Calculated properties

With hybrid DFT (HSE06), we obtain for Cd substituting for In in ScZr9In2 (P4/mmm) (1 in 8) (remark: doubtful: it includes the strain energy of another functional's geometry) a substitution energy of 0.80 eV.
Calculations on a neutral O vacancy (6-fold site) in Ca2MnO4 (Cmce) (28-atom cell) with DFT (PBEsol) (remark: not the ground state; doubtful: the moment doesn't fit the electron count, so bands are partly filled on this k-mesh) yield a calculated gap between filled and empty levels of 0.000 eV.
With HSE03, we obtain for the (001) surface of InHBr (C2/m) (13.4 Å film) a calculated smallest direct gap of 2.873 eV.
Calculations on Y4CuZn2Ga (11-20) (R-3m) (7.4 Å thick layer) with HSE03 yield a work function of 3.63 eV.
Calculations on a neutral Al vacancy in BaMnAl3 (Pm-3m) (40-atom cell) with rMS-RPBEl (remark: doubtful) yield a spin polarisation near the Fermi level of -13.31 %, a net spin moment of the cell of 3.228 μB and a largest spin moment on one atom of 2.589 μB.
Calculations on a P-for-S substitution (next to 3 Bi) in Ge2Bi2S2Te3 (R3m) (1-in-8 replacement) with hybrid DFT (HSE06) (remark: doubtful: the moment doesn't fit the electron count, so bands are partly filled on this k-mesh) yield a calculated widest gap near the Fermi level of 0.663 eV, a calculated gap between filled and empty levels of 0.000 eV, a net spin moment of the cell of 0.750 μB and a largest spin moment on one atom of 0.127 μB.
Calculations on Cu2CdSiSe3Te (010) (Cm) (4.1 Å thick layer) with rev-vdW-DF2 yield a calculated smallest direct gap of 1.583 eV.
With DFT (PBEsol), we obtain for TiNb2TaCo4Si4 (Pmm2) a volume of 13.1 Å³/atom.
With PBEsol+D3(BJ), we obtain for Mg2Au2Ag (101) (P4/mbm) (11.9 Å thick layer) a work function of 3.86 eV.
Calculations on Ge substituting for Si in C54 TiSi2 (Fddd) (1 in 24) with DFT (r2SCAN) yield a density of states within about 0.4 eV of the Fermi level of 0.348 states/eV per atom.
With DFT (PBEsol), we obtain for LiCu2TaSeS3 (Cm) a volume of 22.7 Å³/atom.
Calculations on a slab model of the (110) surface of TaPt (film thickness ca. 9 Å, Miller–Bravais indices {11-22} in the hexagonal parent, Ni substitution at the outermost Pt positions) with hybrid DFT (HSE06) yield a calculated band gap of 0.00 eV.
With SOGGA, we obtain for Ni substituting for Ru (13-fold site) in NbRu3Si2 (P4/mmm) (1 in 12) a density of states within about 0.4 eV of the Fermi level of 0.500 states/eV per atom.
Calculations on palmierite-type Ba3Nb2O8 with hybrid DFT (HSE06) yield a calculated widest gap near the Fermi level of 6.142 eV and a calculated gap between filled and empty levels of 6.142 eV.
With PET-OMat-S (machine-learned potential), we obtain for a Hf-for-Zr substitution in Zr4CoAg (P4/mcc) (1-in-16 replacement) a substitution energy of -0.01 eV.
Calculations on Sr2CaI6 (C2/m) with vdW-DF2 yield an energy of formation of -2.23 eV/atom.